Computed values

Calculations on the (101) surface of Mg4Rh3Cu (I4/mmm) (ending in Mg over Rh, Mg and Rh and, on the other side, ending in Cu over Mg) with r2SCAN yield a mean surface energy of 1.68 J/m² and a mean tensile surface stress averaged over directions of 1.3 N/m.
Calculations on Cd and Zn on each other's sites in CdZnTe2 (R3m) (charge: 0) with r2SCAN+rVV10 yield an energy to exchange two nearby atoms of -0.18 eV.
Calculations on a neutral Co vacancy in Ta2Co (I4/mcm) (Co-rich) with r2SCAN yield a unrelaxed formation energy of 2.66 eV and a change of net moment of 0.0 μB.
Calculations on B2 WMo(111) surface (terminated by a half-occupied layer of Mo, with W beneath) with r2SCAN yield a work function of 4.02 eV.